First-principles data

[LAK on r2SCAN geometries] amorphous mixed oxide of indium, gallium and zinc in the atomic proportions 1:3:6, Zn atom (bonded to 4 O at 1.93 to 1.97 Å), defect-free, quenched sample 3 (remark: such values missed their lab check; a learned potential made the glass): zinc-67 quadrupolar coupling C_Q = 13.2 MHz
[rev-vdW-DF2] SiH adspecies on the Si termination of CoSi2(111): shortest silicon-silicon bond from adsorbate to surface = 2.47 Å, nearest-neighbour Si_ads–Co_surf distance = 2.50 Å, Si-H bond length of the adsorbed species = 1.49 Å
[HSE06 hybrid DFT] ZrO2 (Pca21), interstitial Ag (remark: a further charge may be stable; a lower state may be missing; the carriers may be the host's own; this method missed its lab check): maximum stable charge state = 3 e, lowest stable charge state = -1 e
[rev-vdW-DF2] Sn(NMe2)4 adsorbed on bare Ir(111), coverage 0.98 per nm², intact (remark: partly dissociated, with a bond stretched by over 18%; at best metastable, as a reacted form is lower in r2SCAN+rVV10): shortest interfacial N-Ir bond, adsorbate N to substrate Ir = 2.12 Å
[r2SCAN+rVV10] Sc-doped polar orthorhombic Hf0.5Zr0.5O2 (Pca2₁) with Sc on 12.5% of cation sites and charge-compensating vacancies on 3.12% of O sites, stress-free, one quasi-random Hf14Zr14Sc4O62 cell: volume per cation site = 33.43 Å3, mean polar shift of the anions from ideal fluorite positions = 0.218 Å
[r2SCAN+rVV10] La-doped polar orthorhombic Hf0.5Zr0.5O2 (Pca2₁) with La on 6.25% of cation sites and charge-compensating vacancies on 1.56% of O sites, (001) film at 0% biaxial strain, one quasi-random Hf15Zr15La2O63 cell, uniform polarization reversal with the polar and spacer layers swapping roles (remark: not checked against measurements): energy difference between the reversed and initial states at fixed dopant positions = 30.4 meV per formula unit, switched charge density along c divided by two (Ps) = 45.9 μC/cm2
[ωB97X-D3(BJ)] gas-phase abstraction Ru(dmbd)(CO)3 + OH → Ru(CH3C(CH2)C(CH2)CH2)(CO)3 + H2O, dmbd: 2,3-dimethylbutadiene: activation entropy at 298 K and 1 bar relative to the separated reactants on the doublet surface = -134.1 J/(mol K), ΔZPE‡ (doublet, relative to separated reactants) = -5.3 kJ/mol
[HSE06 ΔSCF on r2SCAN geometries] amorphous mixed oxide of indium, gallium and zinc in the atomic proportions 3:2:1, O atom (neighbours In at 2.19 Å (which has 6 O), In at 2.19 Å (5 O), In at 2.23 Å (5 O), In at 2.50 Å (6 O), In at 2.54 Å (5 O); 2.64 Å from the defect) at interstitial H (charge -1; as H on metal; nearest metals In at 1.7 Å, In at 2.0 Å, Ga at 2.6 Å, Ga at 2.7 Å and Ga at 3.5 Å) (remark: not checked against measurements; a learned potential made the glass; usually not the lowest form at this charge; without the cell's charged background, about 0.2 eV higher per unit of positive charge): O 1s XPS binding energy shift vs. the mean over O atoms in the defect-free film = -0.16 eV
[CCSD(T)//ωB97X-D3(BJ)] the gas-phase dissociative electron attachment e⁻ + GeH3(iPr) → GeH3 + iPr⁻ (remark: not checked against measurements): thermochemical threshold at 0 K = 3.31 eV
[LAK on r2SCAN geometries] non-crystalline In-Ga oxide of metal composition In:Ga = 1:2, Ga atom (bonded to 4 O; to 5 O without the defect; 2.03 Å from the defect) at an O vacancy (charge +2; the missing O was bonded to 1 In and 2 Ga; nearest metals In at 1.9 Å, Ga at 2.0 Å, Ga at 2.1 Å, In at 3.3 Å and In at 3.4 Å) (remark: such values missed their lab check; a learned potential made the glass; includes a lasting rearrangement of the glass; the sign means little, as η is near 1): C_Q(⁷¹Ga) = -13.1 MHz
[r2SCAN on r2SCAN+rVV10 geometries] β-Si3N4(0001) with 6.0 NH2 and 6.0 NH per nm², C atom (in C10H14IrO4; bonded to 3 H and C; one of 4 alike) of the adsorbed product of the step N-H* + Ir(acac)3 → N-Ir(acac)2* + Hacac, coverage 0.67 per nm² (remark: the product may have lower forms): Bader atomic charge q(C) in the electronic ground state = 0.04 e, Bader charge of C with the core hole (hole charge included) = -1.10 e, extra electrons in the adsorbate's Bader volumes with the core hole relative to the ground state (overestimate of charge transfer) = 0.18, CLS_max − CLS_min for C 1s over like atoms (initial state) = 0.30 eV
[r2SCAN+rVV10] otherwise H-passivated Si(001)-2×1 surface with non-rebonded SB steps, reaction PH2* + H* → PH* + H2(g) (elimination from an adsorbed fragment; the group's H leaves with the other site's H, and its P atom bonds to that site) at two neighbouring atoms of a step's edge (Si-PH2 and Si-H), 4.73 nm² cell: P–Si distance for the bond formed in the reaction, in the product = 2.36 Å
[LDA on PBEsol geometries] Rh80N20 in the amorphous state, melt-quenched (remark: some light atoms bonded to each other; a learned potential made the glass): density of states at the Fermi level = 1.2 states/(eV atom)
[r2SCAN with semicore states] amorphous In-Ga-Zn oxide (In:Ga:Zn = 10:1:1), O atom (bonded to 4 In at 2.11 to 2.32 Å), defect-free, quenched sample 2 (remark: such values missed their lab check; a learned potential made the glass; the sign means little, as η is near 1): C_Q(¹⁷O) = 2.35 MHz
[r2SCAN + T-matrix and Boltzmann transport] alpha-alumina (No. 167), selenium atom occupying an oxygen lattice site (Se_O), neutral, 1e20 defects/cm³, averaged over directions (remark: this method missed its lab check): κ_lat at 300 K with the defects modeled as pure mass disorder = 32.5 W/mK, κL (300 K, defect IFC perturbation only) = 31.1 W/mK
[r2SCAN+rVV10 on rescaled PBEsol geometries] Ta (Im-3m), (3 3 -2) surface, unreconstructed, vicinal to (110) (remark: not checked against measurements): surface energy σ = 3.15 J/m^2
[r2SCAN+rVV10 + harmonic transition-state theory on rescaled r2SCAN geometries and vibrations] W (Pm-3n), O migration by the interstitial mechanism, under 1 bar of O2, as if the solution stayed dilute and no compound formed (remark: the same calculation in r2SCAN missed its lab check on diffusivities; beyond the dilute limit, so only a formal value): log10 P (permeability in atoms/m/s, T = 100 °C) = 7.0, log10 P (permeability in atoms/m/s, T = 400 °C) = 11.6
[r2SCAN-D4//ωB97X-D3(BJ)] gas-phase dissociation SnMe2F → SnMe2 + F (remark: not checked against measurements): BDE(0 K) = 4.22 eV
[optB88-vdW//rev-vdW-DF2] MoO2Cl adsorbed on the silicon-terminated (112) face of tetragonal MoSi2 already covered with 12.1 oxygen atoms per square nanometer, 1.24 nm² cell (remark: the same calculation in rev-vdW-DF2 missed its lab check on clean surfaces; the surface itself rearranges; the layer rearranges into a higher form than its reference, and a lower one may exist; the layer has a lower arrangement that the search missed; may include a further rebuilding of the surface): E_ads (negative if bound) = -1.85 eV, weakening of adsorption relative to the clean surface (positive if weaker) = 2.90 eV
[HSE06 on r2SCAN geometries] In2O3 (amorphous), In atom (bonded to 6 O; 3.69 Å from the defect) at interstitial H (charge -1; as H on metal; nearest metals In at 1.8 Å, In at 1.9 Å, In at 3.2 Å, In at 3.3 Å and In at 3.4 Å) (remark: such values missed their lab check, which had only other elements; a learned potential made the glass; usually not the lowest form at this charge; includes a lasting rearrangement of the glass; the sign means little, as η is near 1): ¹¹⁵In quadrupole coupling C_Q (eQV_zz/h) = -225 MHz
[ωB97M-V//ωB97X-D3(BJ)] gaseous Al(PH3), name: (phosphine)aluminium: ground-state 2S + 1 value = 2
[r2SCAN meta-GGA] InGaZnO4 (amorphous), O atom (bonded to 2 Ga and 1 Zn; to 3 Ga without the defect; 1.62 Å from the defect) at an O vacancy (charge 0; the missing O was bonded to 2 Ga and 1 Zn; nearest metals Ga at 1.1 Å, Zn at 2.1 Å, Ga at 2.8 Å, Ga at 3.0 Å and Ga at 3.2 Å) (remark: such values missed their lab check; a learned potential made the glass): C_Q(¹⁷O) = 4.32 MHz, quadrupolar asymmetry parameter ηQ = 0.70
[transition-state theory on optB88-vdW//r2SCAN+rVV10] Ru(0001) (clean surface), reaction Hf(NMe2)4 → C8H23HfN4* + H* (by C-H scission; Hf(NMe2)4 = tetrakis(dimethylamido)hafnium) at a full inhibitor layer of methoxytrimethylsilane (bound by SiMe3(OMe) → SiC4H11O* + ½ H2; 2.5 per nm²), less one molecule per cell,, 1.57 nm² cell, gas at 10 Pa (remark: not checked against measurements; a higher saddle may lie on the way; an unconfirmed saddle; the inhibitors move aside, over an unknown barrier; with estimated vibrations): Arrhenius activation energy of the reaction from the adsorbed state at 250 °C = 0.43 eV, log10(k/s⁻¹) from the adsorbed state at 250 °C = 8.9, decadic logarithm of the reaction probability per incident molecule at 250 °C = -2.9
[CCSD(T)//ωB97X-D3(BJ)] gas-phase dissociative electron attachment e⁻ + CH2FCHF → CHF=CHF + H⁻, parent molecule: 1,2-difluoroethyl radical (remark: not checked against measurements): thermochemical threshold at 0 K = 0.87 eV
[ωB97M-V with measured sublimation enthalpies] the reaction Rh(acac)3(g) + 3/2 CH3OH(g) → Rh(s) + 3 Hacac(g) + 3/2 HCHO(g), Hacac: acetylacetone (enol), acac: acetylacetonate (remark: this method missed its lab check): enthalpy change of the reaction at 298 K = 0.32 eV
[DFT-LDA] antipolar Pbca phase of ZrO2 with Ga and Nb substituted on 6.25% and 6.25% of the cation sites, respectively, stress-free, one quasi-random Zr28Ga2Nb2O64 cell (remark: not checked against measurements): short lattice constant of the pseudocubic cell = 4.960 Å, intermediate pseudocubic lattice constant = 5.010 Å, largest of the three pseudocubic cell lengths = 5.184 Å
[HSE06 ΔSCF] Si3N4 on the polar faces of GaN, N atom (bonded to 1 H at 1.03 Å, 2 Si at 1.84 to 2.10 Å and 1 Ga at 2.03 Å; 3.4 Å from the defect's centre; 1.4 Å into the amorphous Si3N4 from the interface at the Ga face (0001) of GaN) at a Ga dangling bond (backed by three N) (charge -1; 0.5 Å into the GaN from the interface at the Ga face (0001) of GaN) in a stack (remark: atoms' shifts narrowly missed their lab check; one small model of the interface; the defect has rebonded away from its first site; includes this model's interface dipole): EB(N 1s) − ⟨EB⟩(N 1s inside defect-free GaN) = 0.56 eV
[r2SCAN meta-GGA] zinc-blende SiGe (F-43m), Zn migration by the interstitial mechanism, an ordered alloy, path: the lowest for long-range travel, charge +2 (remark: not checked against measurements): Em = 0.32 eV
[DLPNO-CCSD(T)/CBS//B3LYP-D4 plus ωB97M-V/SMD solvation] reaction of SiH3-H with F⁻ in water that breaks the Si–H bond, 3 further explicit waters, etchant at 1 mol/L, associative path (remark: this method missed its lab check): ΔG of the reactant complex vs. separated reactants (25 °C) = 28.2 kJ/mol, Gibbs free energy of the first transition state (Si-F bond formation) relative to the separated reactants at 25 °C = 70.5 kJ/mol, free energy of the adduct intermediate relative to the isolated reactants at 25 °C = 59.8 kJ/mol, Gibbs energy change from the separated reactants to transition state 2 (Si–H bond scission accompanied by hydrogen transfer) at 25 °C = 115.3 kJ/mol, ΔG of the product complex vs. separated reactants (25 °C) = -19.3 kJ/mol
[PBE0-D3(BJ) on r2SCAN+rVV10 geometries] amorphous phase of GeS2, reaction Ge-S + HF → Ge-F + H-S of one molecule with one Ge-S bond, at one 2.23 Å bond picked as typical, with the attacked Ge bonded to 4 S, and the leaving S to 2 Ge at an angle of 109° to the bond (remark: a learned potential made the glass): computed Γ-point band gap of the cell before the molecule is introduced = 2.79 eV, computed HOMO–LUMO gap of the reactant-complex cell at Γ = 2.72 eV, computed Γ-point band gap of the cell at the transition state = 2.83 eV, computed Γ-point band gap of the product supercell = 2.78 eV
[PW6B95-D3(BJ)//ωB97X-D3(BJ)] gas-phase reaction H2O + cyclo[CH2SiH2CH2SiH2] → CH3SiH2CH2SiH2OH, second reactant: a molecular model of a carbosilane ring of two Si; surface modeled: a low-k organosilicate (remark: not checked against measurements): 298 K reaction enthalpy = -166.4 kJ/mol
[r2SCAN meta-GGA] one N atom replacing one O atom in amorphous In-Ga-Zn oxide (In:Ga:Zn atomic ratio 1:1:4), at an O site originally bonded to Ga at 1.85 Å, Ga at 1.85 Å, Zn at 1.92 Å (remark: a learned potential made the glass; not checked against measurements, and a related check on crystals missed; a single hole may be bound too weakly; one site in one model): defect correlation energy U_eff = 0.46 eV